Computed values

- a-SiO2 (4.1 OH/nm²), reaction (O)2SiH(NMe2)* + H2O → (O)2SiH(OH)* + HNMe2 (co-reactant's ligand exchange; following O-H* + SiH(NMe2)3 → O-SiH(NMe2)2* + HNMe2 and then O-H* + O-SiH(NMe2)2* → (O)2SiH(NMe2)* + HNMe2; the grafted Si is bonded to two O of the surface), in-plane supercell area of 1.45 nm²: HSE06-D3(BJ)//r2SCAN+rVV10 (remark: r2SCAN+rVV10 missed its lab check on barriers; one patch of a glass that a learned potential made) energy barrier relative to the adsorbed reactants 0.76 eV, saddle-point energy relative to the reactant asymptote 0.24 eV, reverse activation energy relative to the adsorbed products 1.24 eV, overall energy barrier including desorption (largest rise from any state to a subsequent one) 0.76 eV